Calculated properties

According to rev-vdW-DF2, Ir(EtCp)(cod) adsorbed on Ir(111) precovered with 3.7 CO per nm² (1.61 nm² cell, cod: 1,5-cyclooctadiene) has a total net Bader charge summed over the adsorbate atoms of 0.34 e, a Δφ on adsorption of -1.14 eV and a highest unscaled harmonic adsorbate frequency ω$_{max}$ of 3167 cm-1. According to DD-r²SCAN, S on O's site next to interstitial F in monoclinic HfO2 (space group P21/c) (in its lowest form at each charge) (remark: not checked against measurements) has a min eig(P$_{ij}$), elastic dipole tensor, q = +1, E$_{F}$ − E$_{VBM}$ = 0 (positive for expansion) of 9.8 eV, an elastic dipole tensor, middle principal component, q = +1, E$_{F}$ at VBM, positive if the defect expands the lattice of 20.8 eV and a largest elastic dipole eigenvalue at charge +1, Fermi energy at the valence-band maximum (positive if the lattice expands) of 26.1 eV. According to HSE06, an interstitial zinc atom ($\mathrm{Zn_{i}}$) in θ-aluminum oxide (space group C2/m) (in the lowest form on its migration path) (remark: not checked against measurements) has a V$_{rel}$ (q = +2, E$_{F}$ = VBM) of 14.2 Å³ and a charge-state +2 relaxation volume, Fermi level pinned to the conduction band edge of 28.8 Å³. At the harmonic transition-state theory on RPBE//rev-vdW-DF2 level, the reaction MoCp(CO)2(NO)* → Mo(CO)2(NO)* + (Cp)* on Mo(321) precovered with 10.8 O per nm² (1.67 nm² cell) (remark: the surface itself rearranges; the layer rearranges into a higher form than its reference, and a lower one may exist; only an estimate, as no saddle converged; may be too fast, as any rise to the separated fragments isn't counted) shows a log10 of the forward rate coefficient in s⁻¹ at 200 °C of -8.8, a log10 of the forward rate coefficient in s⁻¹ at 300 °C of -4.9, a log10 of the forward rate coefficient in s⁻¹ at 400 °C of -2.1 and a log10 of the probability of reaction per impinging gas molecule at 300 °C, provided the layer does not block it of -27.0. According to harmonic transition-state theory on RPBE//rev-vdW-DF2, the elementary step N$_{2}$H$_{4}$* → NH$_{2}$NH* + H* on the Ru(10$\bar{1}$5) surface precovered by 2.4 Me-amd nm⁻² (1.69 nm² cell, Me-amd: N,N'-dimethylacetamidinate) (remark: the barrier may be too high, as the path starts above the reactants' lowest state; any barrier to entering the layer is left out) has a log10 of the probability of reaction per impinging gas molecule at 300 °C, provided the layer does not block it of -9.8. According to HSE06, Bi on Mg's site in MgZn7Se8 (space group F-43m) (an ordered alloy) (remark: this charge state isn't settled) has a nearest-neighbour Bi–Se distance, charge state +2 of 2.71 Å and a Δr(Bi) from the lattice site, q = +2 of 0.03 Å. At the HSE06+D3(BJ)//r²SCAN+rVV10 level, a 6-atom Cu cluster adsorbed on Cl-passivated Si(100)-2×1, one Cl bonded to every dimer atom (lowest form found, unreacted with the surface) (remark: the same calculation in r2SCAN+rVV10 missed its lab check; an atom lies within the surface; includes the cost of raising sunken adatoms to the surface; a larger cell may hold a lower, longer shape; rests on an intact structure that is metastable against reacting with the surface) shows a per-atom dissociation energy of the supported cluster into isolated adatoms of 0.59 eV. According to rev-vdW-DF2, solid Fe(C8H7)(C5H5) (C8H7 has SMILES CC#Cc1ccc[cH-]1) (molecular crystal, space group P-1, 4 formula units per primitive cell) (remark: this method missed its lab check on differences between like compounds; this functional's sublimation energies depend on the pseudopotentials) has a static sublimation energy without vibrational contributions of 101.3 kJ mol⁻¹, an enthalpy change on sublimation at 298 K of 95.3 kJ mol⁻¹, an energy required to separate the crystal into isolated molecules frozen at their crystal geometry of 103.2 kJ mol⁻¹ and an energy change upon gas-phase geometry optimization of a molecule extracted from the crystal of -2.0 kJ mol⁻¹. According to HSE06, an arsenic dopant on a silicon site paired with an interstitial hydrogen atom ($\mathrm{As_{Si}}$–$\mathrm{H_{i}}$) in 4H-silicon carbide (on the quasi-cubic site of Si, net spin 1 μB at charge +1 and 0 μB at charge 0, in a metastable form at charge 0) (remark: one charge is never the lowest (negative U); such values missed their lab check) has a full width at half maximum of the emission band at 0 K for electron capture at charge +1 of 0.44 eV and a free-to-bound emission linewidth at 0 K (hole capture in charge state 0) of 0.43 eV. According to RPBE//rev-vdW-DF2, the reaction HF* → F* + H* on Rh(111) precovered with 11.9 F per nm² (1.01 nm² cell) (remark: an adsorbed state may be short-lived; the barrier may be too high, as the path starts above the reactants' lowest state; a lower path, on which other bonds change too, may exist; only an estimate, as no saddle converged) has an activation barrier relative to the adsorbed reactant of 2.88 eV. At the r²SCAN with half a core hole level, an O atom (of a hydroxyl; neighbours Zn at 1.96 Å (which has 4 O), In at 2.21 Å (6 O), In at 2.39 Å (6 O); H at 1.009 Å; 1.01 Å from the defect) at interstitial H (charge +1; as a hydroxyl; nearest metals Zn at 2.4 Å, In at 2.6 Å, In at 2.7 Å, In at 2.8 Å and Zn at 2.8 Å) in amorphous In-Zn oxide (In:Zn = 5:1) (1 eV broadening, energy scale calibrated to ZnO's measured peak) (remark: not checked against measurements; a learned potential made the glass) shows an O K-edge absorption cross section at the 1st of 3 peaks of 0.62 Mb, a σ$_{peak}$ (O K-edge, 2nd of 3 peaks) of 1.41 Mb and an O K-edge XANES peak cross-section (peak 3 of 3) of 1.12 Mb. At the r2SCAN level, a phosphorus dopant on a nitrogen site ($\mathrm{P_{N}}$) in aluminum nitride (net spin 1 μB at charge +1 and 0 μB at charge 0) (remark: from an extrapolated curve; such values missed their lab check) shows a relaxation energy in charge state +1, from the equilibrium geometry of charge state 0 of 0.59 eV and an electron–phonon coupling strength (Huang–Rhys factor) in charge state +1, from the geometry of charge state 0 of 11. According to rev-vdW-DF2//r²SCAN+rVV10, the reaction Fe* + 2 HCl(g) + CO(g) → FeCl2(CO)(g) + H2(g) at the added Fe atom (originally bonded to 4 Fe) on Fe(110) with an adatom (1.44 nm² cell) (remark: not checked against measurements) has a ΔE$_{rxn}$ per atom removed (overall reaction) of -0.78 eV. According to optB88-vdW//rev-vdW-DF2, CH$_{2}$CCC_ad on the mixed Ni–Si termination of NiSi(111) already covered by Si adatoms at an areal density of 13.0 nm⁻² (1.16 nm² cell) (remark: the same calculation in rev-vdW-DF2 missed its lab check on clean surfaces; the surface itself rearranges; the clean surface was searched harder than the layer) has a coverage-induced change in adsorption energy from the clean surface (positive if weaker) of 1.03 eV. At the HSE06 on r²SCAN geometries level, a Zn atom (bonded to 4 O; 3.29 Å from the defect) at interstitial H (charge +1; as a hydroxyl; nearest metals In at 2.6 Å, In at 2.7 Å, In at 3.0 Å, In at 3.1 Å and In at 3.1 Å) in a-InZnO (In:Zn = 2:1) (remark: such values missed their lab check; a learned potential made the glass; includes a lasting rearrangement of the glass) shows a ⁶⁷Zn quadrupolar coupling constant C_Q of -34.2 MHz. According to r²SCAN+rVV10//rev-vdW-DF2, the surface reaction Si$_{3}$H$_{8}$* + I* ⟶ SiH$_{3}$SiH$_{2}$SiH$_{2}$* + HI* over Si-terminated TaSi$_{2}$(10$\bar{1}$2) with 6.5 nm⁻² of preadsorbed I (1.53 nm² cell) (remark: the same calculation in rev-vdW-DF2 missed its lab check on clean surfaces' barriers; the surface itself rearranges; an adsorbed state may be short-lived; the barrier may be too high, as the path starts above the reactants' lowest state; the layer rearranges into a higher form than its reference, and a lower one may exist; the search may have missed a lower arrangement of the layer; a lower path, on which other bonds change too, may exist) has an E$_{a}$,rev (from separately adsorbed products) of 1.45 eV. At the HSE06 on r²SCAN geometries level, a Ga atom (bonded to 5 O; to 6 O without the defect; 2.36 Å from the defect) at an O vacancy with two H 4.2 and 7.2 Å away (charge +2; as one H on metal and a hydroxyl; the missing O was bonded to 3 Ga; the metals nearest to the vacant site are Ga at 1.9 Å, Ga at 2.2 Å, Ga at 2.3 Å, Ga at 3.0 Å and Ga at 3.0 Å) in a-InGaO (In:Ga = 1:5) (remark: such values missed their lab check; a learned potential made the glass) shows a nuclear quadrupole coupling constant C_Q of ⁷¹Ga of -17.1 MHz. According to r²SCAN molecular dynamics, the recoil ejection of AlCl from the surface of pristine Al(111) after an uptake of 14.5 Cl atoms nm⁻² (kick along the outward normal to the group fragment of 1 Al and 1 Cl as a whole with ligands that it shared with its neighbours, which has 8 Al-Al and 1 Cl-Al bonds to the surface and whose Al lies 5.68 Å below the highest atom, 0.83 nm² cell at 0 K, one trajectory after a recoil of 11.31 eV, the departing fragment being the kicked atoms with any ligands that hung on them, less any that have broken away) has a decelerating force on the departing fragment at 114.27 fs of 1.34 eV/Å, a decelerating force on the departing fragment at 183.5 fs of -0.46 eV/Å, a decelerating force on the departing fragment at 231.84 fs of -0.52 eV/Å, a decelerating force on the departing fragment at 266.79 fs of 0.33 eV/Å, a decelerating force on the departing fragment at 305.74 fs of 0.82 eV/Å and a decelerating force on the departing fragment at 344.7 fs of -1.19 eV/Å. According to DD-r²SCAN + one-dimensional multiphonon theory with HSE06 coupling, a germanium dopant on a zinc site ($\mathrm{Ge_{Zn}}$) in zinc(II) selenide (net spin 1 μB at charge +1 and 0 μB at charge 0) (remark: from an extrapolated curve; other routes probably dominate; such values missed their lab check badly, and real capture can be far faster) has a direct multiphonon electron capture cross-section at 300 K, charge state +1 of 1.6e-18 cm². According to r²SCAN on HSE06 geometries, S on N's site next to a vacancy of Ga in wurtzite GaN (space group P63mc) (charge 0, spin 1, about C1 symmetry, nucleus: Ga with 4 N at 1.93 to 1.96 Å, 1.93 Å from the atom with the most spin, the lower in isotropic coupling's size of 2 such) (remark: the isotropic part lacks core polarization; in a test radical the isotropic part was over 25% off the all-electron value) has an isotropic hf interaction constant a of ⁶⁹Ga of -51.2 MHz and an anisotropic part (A∥ − a$_{iso}$)/2 of the ⁶⁹Ga hyperfine interaction of 0.70 MHz. According to HSE06, a strontium dopant on a hafnium site paired with a titanium dopant on a hafnium site ($\mathrm{Sr_{Hf}}$–$\mathrm{Ti_{Hf}}$) in ordered Hf$_{0.5}$Zr$_{0.5}$O$_{2}$ (space group Pc) (polar orthorhombic phase, Hf and Zr in alternate (001) planes, charge -1, spin 1/2, about C1 symmetry, nucleus: O with 1 O at 2.07 Å, 1 Hf at 2.08 Å, 1 Zr at 2.10 Å and 1 Sr at 2.33 Å, with the most spin) (remark: this charge is never the stable one) has a ¹⁷O A-tensor eigenvalue of smallest magnitude of 38.6 MHz, a ¹⁷O A-tensor eigenvalue of intermediate magnitude of 39.7 MHz, a ¹⁷O principal hyperfine coupling constant (largest in magnitude) of -248 MHz and an A$_{iso}$^core(¹⁷O) of 82.1 MHz. At the HSE06 ΔSCF level, a Ge atom (bonded to 1 H at 1.68 Å, 2 Si at 2.35 to 2.36 Å and 1 Ge at 2.41 Å; bonded to the added H; 7.4 Å into the Si0.75Ge0.25 from the interface) at interstitial H (charge +1; 8.1 Å into the Si0.75Ge0.25 from the interface) in a stack of SiO$_{2}$/Si$_{0.75}$Ge$_{0.25}$(001) system with the in-plane lattice parameter fixed to that of Si (remark: atoms' shifts narrowly missed their lab check; one small model of the interface; the alloy is an ordered stand-in) shows a Ge 2p core-level shift relative to the mean binding energy inside defect-free Si$_{0.75}$Ge$_{0.25}$ of 1.04 eV. At the DD-PBE0 on HSE06 geometries level, Hg on Si's site in α-quartz SiO2 (space group P3221) (charge -1, spin 1/2, about C2 symmetry, nucleus: Si with 4 O at 1.60 to 1.62 Å, 6.23 Å from the atom with the most spin, mean of 2 alike) (remark: the isotropic part lacks core polarization) shows a ²⁹Si isotropic hyperfine coupling constant of -1.20 MHz and a b(²⁹Si) (A∥ = a + 2b) of -0.26 MHz. According to r²SCAN with HSE06 band edges, an interstitial carbon atom ($\mathrm{C_{i}}$) in rhombohedral perovskite LAO (in the growth that favours it most, with chemical potentials relative to the elements of 0 eV for C) (remark: a lower state may be missing; not checked against measurements) has a formation energy in the +3 charge state with the Fermi level at the valence band maximum of -0.92 eV, a formation energy in the +2 charge state with the Fermi level at the valence band maximum of 1.53 eV, a formation energy in the +1 charge state with the Fermi level at the valence band maximum of 4.49 eV, a formation energy in the 0 charge state with the Fermi level at the valence band maximum of 7.45 eV, a formation energy in the -1 charge state with the Fermi level at the valence band maximum of 11.11 eV and a formation energy in the -2 charge state with the Fermi level at the valence band maximum of 15.19 eV.